Computed values

orthorhombic NaLiCu₂S₂ in Imm2 by optB88-vdW -> calculated band gap Eg 0.4 eV